Relaxed structures from a DFT study of F on O's site next to Ga on Zr's site in ZrO2 (P21/c)

They can include metastable forms and reference structures, such as a clean host or a free molecule. Learned potentials proposed many of the starting structures, and made any amorphous part.

A periodic cell (FGaO95Zr47), relaxed in HSE06:
144
Lattice="-4.2653 -10.3944 -5.2491 4.2653 -10.3944 5.2491 -11.1837 5.1972 5.2491" pbc="T T T"
Zr -3.382 -10.219 -3.766
O -4.932 -9.072 -2.786
O -4.475 -6.536 -2.507
O -4.497 -11.73 -2.444
O -7.753 -9.494 -1.85
O -2.6 -4.258 -1.852
O -2.601 -14.697 -1.835
O -2.611 -9.503 -1.848
Zr -6.053 -10.611 -1.518
Zr -6.058 -5.441 -1.533
Zr -3.8 -13.219 -1.078
Zr -8.959 -8.019 -1.1
Zr -3.796 -8.026 -1.118
O -2.093 -17.301 -0.798
O -7.253 -12.084 -0.784
O -2.1 -12.097 -0.78
O -12.417 -6.874 -0.777
O -7.253 -6.905 -0.787
O -2.106 -6.883 -0.789
O -0.211 -19.655 -0.231
O -5.374 -14.334 -0.116
O -0.222 -14.339 -0.119
O -10.525 -9.121 -0.125
O -5.37 -9.126 -0.135
O -0.235 -9.123 -0.13
O -10.531 -3.932 -0.121
O -5.38 -3.933 -0.142
O -0.254 -3.947 -0.113
O -4.926 -11.66 0.147
O -10.07 -6.463 0.118
O -4.923 -6.456 0.124
O -3.037 -3.482 0.735
O -3.04 -13.898 0.798
O -8.187 -8.7 0.781
O -3.042 -8.693 0.781
O -13.372 -3.499 0.78
O -8.195 -3.496 0.786
Zr -1.343 -17.993 1.081
Zr -6.495 -12.771 1.107
Zr -1.34 -12.77 1.097
Zr -11.646 -7.58 1.095
Zr -6.487 -7.572 1.102
Zr -1.338 -7.575 1.096
Zr -11.655 -2.376 1.095
Zr -6.503 -2.366 1.103
Zr -1.296 -2.396 1.164
Zr -4.251 -15.38 1.527
Zr 0.9 -15.375 1.518
Zr -9.396 -10.172 1.528
Zr -4.248 -10.171 1.526
Zr 0.898 -10.17 1.518
Zr -9.404 -4.978 1.524
Zr -4.233 -4.965 1.517
Zr 0.913 -4.978 1.518
Zr -4.242 0.212 1.521
O -2.54 -16.513 1.831
O -7.696 -11.296 1.846
O -2.538 -11.288 1.836
O -12.835 -6.098 1.842
O -7.695 -6.098 1.837
O -2.54 -6.091 1.835
O -7.703 -0.883 1.826
O -2.539 -0.911 1.821
O -5.815 -14.257 2.503
O -0.679 -14.266 2.507
O -10.966 -9.056 2.505
O -5.816 -9.056 2.502
O -0.656 -9.067 2.502
O -10.972 -3.855 2.499
O -5.809 -3.857 2.483
O -0.659 -3.861 2.516
O -5.818 1.337 2.498
O -5.365 -16.924 2.745
O -10.506 -11.713 2.74
O -0.21 -11.743 2.75
O -10.508 -6.525 2.747
O -0.215 -6.536 2.746
O -10.528 -1.315 2.747
O -5.372 -1.325 2.736
O -5.363 -11.725 2.759
O -5.363 -6.522 2.757
O -8.619 -14.666 3.385
O -3.49 -14.704 3.413
O -8.632 -9.484 3.413
O -3.484 -9.488 3.41
O 1.681 -9.498 3.405
O -8.635 -4.289 3.4
O -3.468 -4.275 3.386
O -8.652 0.929 3.407
Zr -6.935 -15.813 3.724
Zr -12.074 -10.617 3.72
Zr -6.933 -10.614 3.736
Zr -1.785 -10.611 3.723
Zr -12.09 -5.413 3.716
Zr -6.937 -5.413 3.723
Zr -1.781 -5.427 3.728
Zr -12.085 -0.211 3.73
Zr -6.955 -0.189 3.71
Zr -9.844 -13.23 4.141
Zr 0.395 -13.247 4.134
Zr 0.479 -8.035 4.141
Zr -9.848 -2.814 4.141
Zr -4.691 -2.81 4.137
Zr -4.694 -13.213 4.152
Zr -9.835 -8.009 4.151
Zr -4.701 -8.017 4.158
Zr -9.897 2.449 4.171
F 2.186 -12.067 4.439
O -8.146 -1.684 4.441
O -8.143 -12.088 4.47
O -2.98 -12.097 4.457
O -8.142 -6.877 4.477
O -2.996 -6.885 4.465
O -6.265 -9.128 5.135
O -1.111 -9.139 5.124
O -6.253 -3.929 5.101
O -10.956 -11.687 5.367
O -5.81 -11.661 5.379
O -0.641 -11.671 5.361
O -10.956 -6.461 5.372
O -5.811 -6.468 5.404
O -0.655 -6.467 5.371
O -10.954 -1.268 5.369
O -5.806 -1.251 5.356
O -10.906 3.777 5.532
O -9.089 -8.678 6.044
O -3.924 -8.696 6.027
O 1.215 -8.695 6.031
O -9.08 -3.491 6.017
O -3.926 -3.502 6.017
O -9.064 1.674 6.027
Zr -2.222 -7.579 6.344
Zr -7.377 -2.35 6.314
Zr -7.401 -7.535 6.39
Zr -5.146 -10.15 6.785
Zr -5.126 -4.978 6.771
O -8.585 -11.282 7.086
O -8.582 -6.058 7.111
O -3.438 -6.11 7.093
O -8.577 -0.898 7.083
O -6.704 -3.809 7.697
O -6.709 -9.006 7.764
O -6.315 -6.413 8.082
Ga -7.783 -5.114 8.686

A periodic cell (FGaO95Zr47, charge -2), relaxed in HSE06:
144
Lattice="-4.2653 -10.3944 -5.2491 4.2653 -10.3944 5.2491 -11.1837 5.1972 5.2491" pbc="T T T"
Zr -3.367 -10.182 -3.728
O -4.963 -9.09 -2.686
O -4.481 -6.561 -2.516
O -4.509 -11.738 -2.427
O -2.607 -14.688 -1.836
O -7.773 -9.523 -1.834
O -2.595 -9.492 -1.845
O -2.642 -4.319 -1.826
Zr -6.052 -10.613 -1.506
Zr -6.07 -5.458 -1.548
Zr -3.805 -13.217 -1.078
Zr -8.966 -8.028 -1.098
Zr -3.813 -8.031 -1.097
O -2.085 -17.3 -0.786
O -7.251 -12.105 -0.798
O -2.124 -12.077 -0.774
O -12.391 -6.896 -0.793
O -7.242 -6.941 -0.806
O -2.109 -6.912 -0.79
O -5.376 -14.33 -0.123
O -0.246 -14.299 -0.12
O -10.524 -9.137 -0.122
O -5.392 -9.141 -0.096
O -0.216 -9.124 -0.129
O -5.417 -3.96 -0.129
O -10.489 -3.94 -0.124
O -0.257 -3.947 -0.111
O -0.089 -19.359 0.07
O -10.06 -6.472 0.123
O -4.919 -6.472 0.101
O -4.933 -11.663 0.154
O -3.052 -13.888 0.804
O -8.199 -8.69 0.798
O -3.067 -8.699 0.79
O -13.206 -3.591 0.76
O -8.199 -3.468 0.814
O -3.068 -3.517 0.785
Zr -1.303 -17.997 1.093
Zr -6.504 -12.786 1.101
Zr -1.337 -12.768 1.088
Zr -11.651 -7.58 1.092
Zr -6.485 -7.586 1.096
Zr -1.342 -7.59 1.098
Zr -11.628 -2.388 1.102
Zr -6.5 -2.361 1.11
Zr -1.289 -2.406 1.16
Zr -4.252 -15.379 1.533
Zr 0.913 -15.365 1.512
Zr -9.404 -10.179 1.54
Zr -4.256 -10.185 1.542
Zr 0.94 -10.173 1.517
Zr -9.394 -4.983 1.523
Zr -4.24 -4.99 1.519
Zr 0.927 -4.98 1.512
Zr -4.231 0.215 1.517
O -2.548 -16.476 1.831
O -7.689 -11.293 1.837
O -2.553 -11.3 1.839
O -7.667 -6.069 1.79
O -2.538 -6.101 1.835
O -7.695 -0.867 1.819
O -2.53 -0.911 1.81
O -12.818 -6.113 1.863
O -0.699 -14.285 2.502
O -5.803 -14.247 2.506
O -5.828 -9.061 2.513
O -0.79 -9.065 2.482
O -10.962 -9.038 2.51
O -10.948 -3.863 2.511
O -5.806 -3.861 2.485
O -0.665 -3.868 2.512
O -5.82 1.337 2.501
O -0.218 -11.767 2.742
O -10.484 -6.519 2.745
O -5.348 -6.545 2.708
O -0.21 -6.531 2.744
O -5.374 -1.33 2.74
O -5.336 -16.935 2.758
O -10.499 -11.666 2.763
O -5.366 -11.727 2.764
O -10.509 -1.332 2.754
O 1.509 -9.456 3.343
O -8.595 -14.698 3.403
O -3.499 -14.714 3.438
O -8.636 -9.507 3.414
O -3.511 -9.527 3.433
O -8.632 -4.312 3.414
O -3.486 -4.314 3.408
O -8.66 0.918 3.409
Zr -6.924 -15.812 3.722
Zr -12.072 -10.611 3.737
Zr -6.93 -10.614 3.736
Zr -1.77 -10.6 3.708
Zr -12.069 -5.42 3.72
Zr -6.917 -5.42 3.701
Zr -1.783 -5.429 3.727
Zr -12.086 -0.222 3.728
Zr -6.952 -0.197 3.714
Zr 0.345 -13.293 4.145
Zr -4.698 -8.012 4.148
Zr 0.452 -8.013 4.145
Zr -9.828 -2.819 4.149
Zr -4.691 -2.826 4.146
Zr -9.898 2.451 4.133
Zr -9.818 -13.232 4.157
Zr -4.681 -13.205 4.157
Zr -9.827 -8.009 4.151
O -8.093 -6.944 4.386
O -2.97 -6.925 4.436
O -8.124 -1.691 4.432
F 2.099 -12.272 4.472
O -8.124 -12.089 4.47
O -2.963 -12.11 4.455
O -6.252 -9.134 5.135
O -1.11 -9.143 5.136
O -6.26 -3.929 5.091
O -10.976 -6.468 5.345
O -5.787 -6.438 5.277
O -5.791 -11.654 5.378
O -0.637 -11.678 5.363
O -10.939 -11.595 5.36
O -0.669 -6.449 5.379
O -10.949 -1.269 5.368
O -5.791 -1.259 5.366
O -10.843 3.764 5.589
O -9.074 -8.716 6.022
O -3.936 -8.673 6.04
O 1.222 -8.691 6.046
O -9.059 -3.475 6.02
O -3.91 -3.504 6.006
O -9.04 1.65 6.019
Zr -7.35 -7.541 6.347
Zr -7.343 -2.365 6.343
Zr -2.226 -7.574 6.35
Zr -5.154 -10.146 6.792
Zr -5.142 -4.997 6.78
O -8.607 -6.121 6.92
O -3.345 -6.044 7.048
O -8.59 -11.319 7.093
O -8.569 -0.901 7.092
O -6.551 -3.73 7.677
O -6.772 -9.094 7.768
O -5.994 -6.676 7.792
Ga -7.876 -5.233 8.914

A periodic cell (FGaO95Zr47), relaxed in DD-r2SCAN (20.6% exact exchange):
144
Lattice="-4.2734 -10.3983 -5.2344 4.2734 -10.3983 5.2344 -11.1317 5.1992 5.2344" pbc="T T T"
Zr -3.39 -10.229 -3.754
O -4.937 -9.075 -2.768
O -4.463 -6.541 -2.505
O -4.486 -11.736 -2.443
O -2.618 -14.729 -1.807
O -7.755 -9.523 -1.823
O -2.627 -9.53 -1.821
O -2.609 -4.275 -1.831
Zr -6.04 -10.612 -1.511
Zr -6.044 -5.439 -1.528
Zr -3.796 -13.22 -1.074
Zr -8.939 -8.018 -1.096
Zr -3.792 -8.025 -1.112
O -2.071 -17.335 -0.816
O -7.219 -12.114 -0.799
O -2.08 -12.127 -0.797
O -12.369 -6.901 -0.793
O -7.218 -6.933 -0.804
O -2.088 -6.907 -0.805
O -0.225 -19.668 -0.221
O -5.366 -14.343 -0.108
O -0.23 -14.347 -0.111
O -10.502 -9.129 -0.117
O -5.362 -9.133 -0.125
O -0.243 -9.13 -0.122
O -10.509 -3.938 -0.114
O -5.369 -3.936 -0.134
O -0.261 -3.95 -0.107
O -4.904 -11.665 0.141
O -10.033 -6.465 0.112
O -4.901 -6.457 0.118
O -3.036 -3.463 0.747
O -3.045 -13.881 0.817
O -8.178 -8.682 0.8
O -3.047 -8.675 0.8
O -13.351 -3.479 0.798
O -8.185 -3.477 0.804
Zr -1.332 -18.01 1.077
Zr -6.471 -12.784 1.105
Zr -1.33 -12.781 1.095
Zr -11.608 -7.589 1.093
Zr -6.463 -7.581 1.1
Zr -1.328 -7.585 1.095
Zr -11.618 -2.385 1.092
Zr -6.478 -2.374 1.102
Zr -1.287 -2.399 1.16
Zr -4.233 -15.394 1.523
Zr 0.902 -15.388 1.513
Zr -9.365 -10.183 1.524
Zr -4.232 -10.181 1.524
Zr 0.902 -10.182 1.517
Zr -9.373 -4.987 1.52
Zr -4.216 -4.973 1.514
Zr 0.913 -4.987 1.515
Zr -4.226 0.205 1.518
O -2.508 -16.498 1.806
O -7.65 -11.279 1.822
O -2.506 -11.27 1.812
O -12.777 -6.078 1.818
O -7.65 -6.079 1.813
O -2.508 -6.072 1.811
O -7.657 -0.864 1.802
O -2.51 -0.893 1.8
O -5.796 -14.263 2.503
O -0.673 -14.271 2.507
O -10.933 -9.06 2.504
O -5.798 -9.059 2.503
O -0.65 -9.07 2.503
O -10.939 -3.857 2.498
O -5.79 -3.859 2.485
O -0.654 -3.86 2.516
O -5.799 1.338 2.498
O -5.332 -16.935 2.731
O -0.191 -11.751 2.737
O -10.459 -11.724 2.727
O -5.33 -11.733 2.746
O -10.461 -6.532 2.734
O -5.328 -6.527 2.744
O -0.196 -6.543 2.733
O -10.48 -1.32 2.734
O -5.339 -1.33 2.724
O -8.598 -14.695 3.396
O -3.483 -14.735 3.424
O -8.612 -9.513 3.424
O -3.478 -9.516 3.422
O 1.679 -9.531 3.419
O -8.614 -4.315 3.411
O -3.46 -4.298 3.395
O -8.631 0.903 3.418
Zr -6.9 -15.816 3.714
Zr -12.025 -10.618 3.71
Zr -6.899 -10.615 3.727
Zr -1.765 -10.611 3.714
Zr -12.041 -5.411 3.707
Zr -6.901 -5.411 3.714
Zr -1.758 -5.426 3.719
Zr -12.034 -0.207 3.719
Zr -6.919 -0.187 3.702
Zr -9.807 -13.234 4.13
Zr -4.666 -13.215 4.141
Zr 0.41 -13.246 4.123
Zr -9.793 -8.008 4.14
Zr -4.675 -8.016 4.148
Zr 0.494 -8.037 4.13
Zr -9.805 -2.812 4.131
Zr -4.664 -2.808 4.128
Zr -9.852 2.452 4.159
O -8.088 -12.119 4.438
O -2.938 -12.127 4.426
F 2.218 -12.08 4.405
O -8.085 -6.904 4.447
O -2.955 -6.911 4.434
O -8.088 -1.711 4.41
O -6.236 -9.135 5.129
O -1.095 -9.146 5.117
O -6.224 -3.935 5.097
O -10.898 -11.689 5.347
O -0.612 -11.674 5.341
O -10.894 -1.267 5.349
O -5.762 -1.253 5.338
O -5.766 -11.665 5.359
O -10.897 -6.462 5.352
O -5.767 -6.471 5.386
O -0.624 -6.47 5.35
O -10.851 3.783 5.507
O -9.057 -8.661 6.045
O -3.907 -8.679 6.03
O 1.218 -8.677 6.035
O -9.048 -3.472 6.022
O -3.91 -3.483 6.023
O -9.03 1.694 6.032
Zr -2.19 -7.588 6.327
Zr -7.33 -2.36 6.301
Zr -7.355 -7.545 6.374
Zr -5.107 -10.162 6.766
Zr -5.092 -4.986 6.759
O -8.516 -11.265 7.048
O -8.509 -0.878 7.045
O -3.388 -6.093 7.057
O -8.516 -6.043 7.076
O -6.666 -9.01 7.749
O -6.67 -3.816 7.69
O -6.27 -6.418 8.062
Ga -7.735 -5.125 8.673

A periodic cell (FGaO95Zr47, charge -2), relaxed in DD-r2SCAN (20.6% exact exchange):
144
Lattice="-4.2734 -10.3983 -5.2344 4.2734 -10.3983 5.2344 -11.1317 5.1992 5.2344" pbc="T T T"
Zr -3.378 -10.192 -3.721
O -4.97 -9.088 -2.676
O -4.472 -6.563 -2.515
O -4.503 -11.739 -2.426
O -2.626 -14.716 -1.809
O -7.777 -9.549 -1.808
O -2.616 -9.52 -1.82
O -2.664 -4.348 -1.799
Zr -6.042 -10.611 -1.501
Zr -6.059 -5.453 -1.542
Zr -3.804 -13.214 -1.075
Zr -8.948 -8.024 -1.096
Zr -3.81 -8.028 -1.095
O -2.067 -17.332 -0.807
O -7.217 -12.134 -0.817
O -2.105 -12.105 -0.791
O -7.208 -6.968 -0.825
O -12.343 -6.92 -0.81
O -2.09 -6.939 -0.809
O -5.372 -14.336 -0.116
O -0.254 -14.308 -0.113
O -10.501 -9.141 -0.116
O -5.385 -9.146 -0.09
O -0.227 -9.13 -0.123
O -5.412 -3.961 -0.12
O -0.266 -3.951 -0.104
O -10.47 -3.943 -0.119
O -0.101 -19.37 0.066
O -4.914 -11.664 0.147
O -10.024 -6.47 0.116
O -4.9 -6.469 0.096
O -3.061 -13.866 0.824
O -8.192 -8.665 0.819
O -3.074 -8.675 0.81
O -13.187 -3.568 0.779
O -3.078 -3.488 0.804
O -8.195 -3.442 0.834
Zr -1.3 -18.007 1.091
Zr -6.483 -12.795 1.099
Zr -1.329 -12.777 1.086
Zr -11.614 -7.587 1.089
Zr -6.464 -7.592 1.094
Zr -1.334 -7.595 1.093
Zr -11.59 -2.392 1.097
Zr -6.479 -2.366 1.108
Zr -1.285 -2.406 1.153
Zr -4.238 -15.388 1.527
Zr 0.911 -15.376 1.508
Zr -9.374 -10.186 1.534
Zr -4.241 -10.193 1.537
Zr 0.94 -10.181 1.51
Zr -9.365 -4.989 1.518
Zr -4.227 -4.994 1.515
Zr 0.924 -4.985 1.508
Zr -4.218 0.211 1.512
O -2.517 -16.455 1.804
O -7.643 -11.269 1.809
O -2.521 -11.277 1.813
O -12.762 -6.092 1.838
O -2.507 -6.075 1.807
O -7.622 -6.043 1.764
O -2.504 -0.887 1.783
O -7.649 -0.842 1.793
O -0.698 -14.286 2.502
O -5.786 -14.249 2.505
O -5.809 -9.06 2.512
O -0.777 -9.061 2.482
O -10.931 -9.041 2.509
O -10.917 -3.861 2.508
O -5.791 -3.859 2.487
O -0.663 -3.863 2.511
O -5.803 1.342 2.499
O -5.307 -16.942 2.742
O -0.198 -11.772 2.727
O -10.455 -11.675 2.748
O -5.335 -11.733 2.75
O -10.439 -6.524 2.731
O -5.317 -6.548 2.695
O -0.193 -6.534 2.729
O -10.463 -1.333 2.739
O -5.343 -1.331 2.726
O -8.58 -14.724 3.411
O -3.505 -9.553 3.443
O -8.619 -9.536 3.427
O 1.504 -9.494 3.358
O -8.616 -4.34 3.429
O -3.484 -4.339 3.42
O -8.639 0.897 3.417
O -3.497 -14.745 3.451
Zr -6.892 -15.812 3.71
Zr -12.024 -10.609 3.725
Zr -6.897 -10.612 3.726
Zr -1.752 -10.598 3.699
Zr -12.023 -5.416 3.708
Zr -6.886 -5.416 3.693
Zr -1.764 -5.424 3.716
Zr -12.039 -0.216 3.717
Zr -6.919 -0.191 3.704
Zr 0.355 -13.29 4.134
Zr -9.784 -13.232 4.145
Zr -4.656 -13.204 4.145
Zr -9.785 -8.006 4.139
Zr -4.671 -8.009 4.135
Zr 0.465 -8.012 4.132
Zr -9.788 -2.813 4.137
Zr -4.667 -2.821 4.135
Zr -9.857 2.458 4.121
F 2.135 -12.321 4.427
O -8.067 -12.117 4.435
O -2.92 -12.14 4.421
O -8.036 -6.974 4.35
O -2.928 -6.95 4.401
O -8.068 -1.716 4.397
O -6.223 -9.137 5.127
O -1.097 -9.146 5.126
O -6.234 -3.931 5.087
O -0.61 -11.678 5.341
O -10.881 -11.599 5.339
O -10.918 -6.468 5.325
O -5.745 -6.436 5.257
O -10.893 -1.266 5.346
O -5.749 -1.257 5.345
O -5.747 -11.654 5.356
O -0.639 -6.45 5.355
O -10.779 3.76 5.573
O -9.046 -8.688 6.03
O -3.918 -8.654 6.039
O 1.221 -8.668 6.049
O -3.898 -3.479 6.011
O -9.037 -3.444 6.027
O -9.004 1.667 6.021
Zr -2.197 -7.579 6.331
Zr -7.303 -7.547 6.33
Zr -7.301 -2.371 6.327
Zr -5.116 -10.153 6.772
Zr -5.11 -5.002 6.765
O -8.526 -6.079 6.872
O -3.297 -6.021 7.006
O -8.523 -11.297 7.052
O -8.503 -0.877 7.053
O -6.528 -3.736 7.669
O -6.733 -9.093 7.751
O -5.934 -6.689 7.762
Ga -7.846 -5.221 8.89

A periodic cell (FGaO95Zr47), relaxed in r2SCAN:
144
Lattice="-4.2817 -10.4501 -5.2588 4.2817 -10.4501 5.2588 -11.1779 5.2251 5.2588" pbc="T T T"
Zr -3.399 -10.276 -3.773
O -4.954 -9.119 -2.781
O -4.494 -11.795 -2.454
O -4.473 -6.575 -2.516
O -2.625 -14.806 -1.81
O -7.78 -9.573 -1.827
O -2.634 -9.58 -1.825
O -2.617 -4.3 -1.835
Zr -6.057 -10.669 -1.516
Zr -6.062 -5.471 -1.533
Zr -3.81 -13.291 -1.081
Zr -8.971 -8.063 -1.104
Zr -3.806 -8.069 -1.119
O -2.077 -17.424 -0.824
O -7.244 -12.177 -0.807
O -2.086 -12.19 -0.806
O -7.242 -6.97 -0.812
O -12.411 -6.94 -0.803
O -2.094 -6.944 -0.813
O -0.226 -19.766 -0.22
O -5.389 -14.415 -0.11
O -0.235 -14.419 -0.114
O -10.543 -9.175 -0.119
O -5.385 -9.179 -0.127
O -0.247 -9.175 -0.125
O -10.55 -3.958 -0.116
O -5.392 -3.956 -0.137
O -0.265 -3.97 -0.109
O -4.918 -11.722 0.143
O -10.065 -6.496 0.114
O -4.915 -6.488 0.12
O -3.057 -13.947 0.825
O -8.208 -8.722 0.809
O -3.059 -8.715 0.809
O -13.399 -3.493 0.807
O -8.215 -3.491 0.812
O -3.048 -3.478 0.755
Zr -1.336 -18.093 1.085
Zr -6.494 -12.843 1.112
Zr -1.334 -12.84 1.102
Zr -11.648 -7.623 1.1
Zr -6.485 -7.614 1.108
Zr -1.332 -7.617 1.102
Zr -11.659 -2.392 1.099
Zr -6.501 -2.381 1.109
Zr -1.291 -2.406 1.166
Zr -4.252 -15.466 1.528
Zr 0.901 -15.459 1.518
Zr -9.402 -10.23 1.529
Zr -4.25 -10.227 1.529
Zr 0.898 -10.227 1.52
Zr -9.41 -5.007 1.525
Zr -4.234 -4.992 1.518
Zr 0.913 -5.007 1.52
Zr -4.244 0.21 1.523
O -2.519 -16.577 1.811
O -7.68 -11.332 1.826
O -2.518 -11.323 1.816
O -12.823 -6.105 1.821
O -7.679 -6.106 1.817
O -2.519 -6.099 1.815
O -7.686 -0.865 1.806
O -2.521 -0.894 1.804
O -5.823 -14.333 2.513
O -0.683 -14.341 2.517
O -10.978 -9.105 2.515
O -5.825 -9.104 2.514
O -0.66 -9.114 2.513
O -10.984 -3.875 2.509
O -5.818 -3.877 2.495
O -0.662 -3.878 2.526
O -5.826 1.345 2.509
O -5.351 -17.02 2.745
O -10.496 -11.784 2.74
O -0.193 -11.81 2.75
O -10.498 -6.566 2.748
O -0.197 -6.576 2.747
O -10.518 -1.328 2.749
O -5.358 -1.337 2.738
O -5.349 -11.793 2.76
O -5.348 -6.561 2.759
O -8.632 -14.772 3.417
O -3.5 -14.811 3.444
O -8.647 -9.564 3.445
O -3.495 -9.567 3.442
O 1.676 -9.583 3.438
O -8.65 -4.34 3.432
O -3.477 -4.323 3.416
O -8.666 0.904 3.44
Zr -6.927 -15.899 3.733
Zr -12.07 -10.676 3.73
Zr -6.926 -10.673 3.747
Zr -1.774 -10.669 3.734
Zr -1.768 -5.458 3.738
Zr -12.086 -5.443 3.726
Zr -6.928 -5.443 3.734
Zr -12.08 -0.213 3.739
Zr -6.947 -0.193 3.722
Zr -9.847 -13.304 4.148
Zr 0.404 -13.316 4.14
Zr 0.488 -8.082 4.148
Zr -9.847 -2.83 4.148
Zr -4.688 -2.827 4.145
Zr -4.69 -13.286 4.158
Zr -9.836 -8.054 4.157
Zr -4.698 -8.061 4.165
Zr -9.895 2.46 4.176
O -2.954 -12.19 4.442
F 2.221 -12.143 4.421
O -8.122 -1.724 4.426
O -8.121 -12.182 4.454
O -8.119 -6.942 4.462
O -2.97 -6.949 4.45
O -1.109 -9.192 5.14
O -6.256 -3.956 5.12
O -6.268 -9.182 5.151
O -10.94 -11.746 5.373
O -5.79 -11.723 5.386
O -0.618 -11.732 5.367
O -10.939 -6.494 5.377
O -5.791 -6.503 5.413
O -0.63 -6.502 5.377
O -10.937 -1.272 5.375
O -5.786 -1.258 5.364
O -10.893 3.804 5.531
O -9.097 -8.701 6.078
O -3.928 -8.719 6.063
O 1.215 -8.718 6.067
O -9.089 -3.486 6.055
O -3.932 -3.497 6.056
O -9.07 1.707 6.066
Zr -7.363 -2.368 6.332
Zr -7.387 -7.579 6.405
Zr -2.203 -7.622 6.359
Zr -5.135 -10.208 6.796
Zr -5.12 -5.006 6.787
O -8.555 -11.317 7.076
O -8.557 -6.07 7.103
O -3.408 -6.12 7.084
O -8.549 -0.879 7.073
O -6.706 -3.834 7.725
O -6.702 -9.054 7.784
O -6.3 -6.451 8.1
Ga -7.775 -5.157 8.717

A periodic cell (FGaO95Zr47, charge -2), relaxed in r2SCAN:
144
Lattice="-4.2817 -10.4501 -5.2588 4.2817 -10.4501 5.2588 -11.1779 5.2251 5.2588" pbc="T T T"
Zr -3.388 -10.239 -3.741
O -4.988 -9.134 -2.694
O -4.48 -6.598 -2.526
O -4.509 -11.799 -2.441
O -2.633 -14.796 -1.811
O -7.802 -9.599 -1.812
O -2.624 -9.572 -1.822
O -2.668 -4.368 -1.804
Zr -6.059 -10.669 -1.507
Zr -6.075 -5.484 -1.548
Zr -3.817 -13.286 -1.083
Zr -8.98 -8.069 -1.103
Zr -3.823 -8.072 -1.103
O -2.07 -17.426 -0.82
O -7.24 -12.198 -0.826
O -2.109 -12.171 -0.802
O -12.386 -6.959 -0.819
O -7.233 -7.004 -0.834
O -2.096 -6.974 -0.818
O -5.393 -14.409 -0.119
O -0.258 -14.383 -0.115
O -10.543 -9.188 -0.117
O -5.407 -9.191 -0.094
O -0.232 -9.176 -0.125
O -10.512 -3.963 -0.12
O -5.431 -3.981 -0.123
O -0.27 -3.97 -0.106
O -0.116 -19.485 0.047
O -4.927 -11.721 0.146
O -10.056 -6.501 0.117
O -4.914 -6.5 0.097
O -3.073 -13.932 0.831
O -8.222 -8.706 0.826
O -3.086 -8.714 0.818
O -13.244 -3.574 0.79
O -8.224 -3.459 0.841
O -3.085 -3.502 0.809
Zr -1.302 -18.096 1.095
Zr -6.504 -12.854 1.106
Zr -1.333 -12.837 1.093
Zr -11.654 -7.619 1.097
Zr -6.486 -7.625 1.1
Zr -1.338 -7.628 1.1
Zr -11.632 -2.398 1.105
Zr -6.501 -2.374 1.115
Zr -1.288 -2.413 1.158
Zr -4.255 -15.462 1.532
Zr 0.911 -15.447 1.514
Zr -9.41 -10.233 1.538
Zr -4.259 -10.238 1.541
Zr 0.938 -10.229 1.52
Zr -9.403 -5.009 1.523
Zr -4.244 -5.013 1.519
Zr 0.924 -5.006 1.513
Zr -4.236 0.216 1.517
O -2.526 -16.535 1.805
O -7.672 -11.322 1.813
O -2.532 -11.329 1.815
O -12.809 -6.116 1.838
O -7.653 -6.073 1.77
O -2.518 -6.102 1.81
O -2.514 -0.889 1.788
O -7.679 -0.844 1.797
O -0.706 -14.357 2.512
O -5.813 -14.32 2.516
O -10.976 -9.087 2.52
O -5.836 -9.104 2.521
O -0.785 -9.105 2.493
O -10.962 -3.88 2.519
O -5.818 -3.878 2.498
O -0.671 -3.882 2.522
O -5.83 1.349 2.51
O -0.201 -11.831 2.741
O -10.478 -6.558 2.745
O -5.335 -6.58 2.71
O -0.193 -6.567 2.742
O -5.361 -1.339 2.74
O -5.326 -17.028 2.755
O -5.353 -11.792 2.762
O -10.492 -11.74 2.76
O -10.5 -1.34 2.753
O -8.617 -14.8 3.433
O -8.653 -9.585 3.447
O 1.505 -9.556 3.388
O -8.65 -4.363 3.449
O -3.499 -4.363 3.439
O -8.674 0.897 3.44
O -3.513 -14.821 3.47
O -3.522 -9.603 3.463
Zr -6.92 -15.896 3.729
Zr -12.07 -10.668 3.744
Zr -6.923 -10.669 3.744
Zr -1.761 -10.656 3.718
Zr -1.772 -5.456 3.735
Zr -12.068 -5.447 3.728
Zr -6.912 -5.447 3.712
Zr -12.083 -0.221 3.737
Zr -6.946 -0.198 3.724
Zr 0.459 -8.058 4.149
Zr -9.9 2.465 4.138
Zr 0.353 -13.357 4.151
Zr -9.826 -13.301 4.163
Zr -4.68 -13.275 4.161
Zr -9.828 -8.051 4.157
Zr -4.695 -8.053 4.152
Zr -9.83 -2.833 4.155
Zr -4.689 -2.839 4.153
F 2.14 -12.364 4.442
O -2.938 -12.203 4.437
O -8.073 -7.005 4.373
O -2.945 -6.986 4.419
O -8.102 -1.731 4.415
O -8.099 -12.181 4.451
O -6.256 -9.183 5.149
O -1.112 -9.193 5.149
O -6.265 -3.953 5.112
O -5.768 -6.47 5.288
O -10.921 -11.662 5.364
O -5.77 -11.712 5.383
O -0.616 -11.735 5.367
O -10.959 -6.501 5.353
O -0.644 -6.482 5.381
O -10.934 -1.27 5.372
O -5.773 -1.263 5.371
O -10.835 3.795 5.58
O -3.919 -3.492 6.045
O -9.086 -8.729 6.061
O -3.941 -8.693 6.073
O 1.217 -8.709 6.082
O -9.078 -3.461 6.063
O -9.05 1.688 6.059
Zr -7.337 -7.579 6.363
Zr -2.21 -7.612 6.363
Zr -7.333 -2.38 6.359
Zr -5.143 -10.2 6.802
Zr -5.139 -5.021 6.794
O -8.565 -6.11 6.917
O -3.323 -6.053 7.038
O -8.56 -11.348 7.08
O -8.54 -0.876 7.078
O -6.577 -3.768 7.712
O -6.767 -9.134 7.787
O -5.983 -6.702 7.818
Ga -7.872 -5.245 8.925
